First-principles data

Sc9Ga3O2 (P-3m1) by HSE03 -> electronic density of states near the Fermi level (within about 0.4 eV) 0.761 states/eV per atom
Ba2CaWO6 (#12), (010) surface plane, 5.9 Å thick by HSE06 -> ionization energy 5.78 eV